Simulation summary

At the DFT-PBEsol level, the band of the Si-O stretch of O bonded to Hf and Si (mixed with the Hf-O stretch of O bonded to Hf and Si; one mode per cell) at the reacting site before the step O-HfI3* + NH3 → O-HfI2(NH2)* + HI (earlier: HfI4 binds at O-H and loses I as HI) on α-cristobalite SiO2(101) with 4.9 single silanols per nm² (1.6 nm² cell) shows a ⟨d⟩ of the stretching bonds of 1.632 Å.